Simulation summary

[PBEsol on HSE06 geometries] ordered Hf0.5Zr0.5O2 in Pc, N–Al complex (NO–AlHf), polar orthorhombic phase, Hf and Zr in alternate (001) planes, charge +3, spin 1/2, on the O site with 2 Hf and 1 Zr at a mean 2.11 Å, about C1 symmetry, nucleus: Zr with 7 O at 2.09 to 2.28 Å, 3.19 Å from the atom with the most spin (remark: the isotropic part is numerically unsure by about 3 MHz; the isotropic part lacks core polarization): isotropic component of the ⁹¹Zr hyperfine tensor = -11.5 MHz
[DFT-HSE06] monoclinic ZrO2, F–C complex (FO–CO), charge 0, spin 1/2, on the O site with 4 Zr at a mean 2.21 Å and the O site with 3 Zr at a mean 2.09 Å, about C1 symmetry, nucleus: Zr with 5 O at 2.03 to 2.30 Å, 1 C at 2.20 Å and 1 F at 2.35 Å, 2.2 Å from the atom with the most spin (remark: this charge is never the stable one; the isotropic part is numerically unsure by about 3 MHz; the isotropic part lacks core polarization): isotropic component of the ⁹¹Zr hyperfine tensor = -26.2 MHz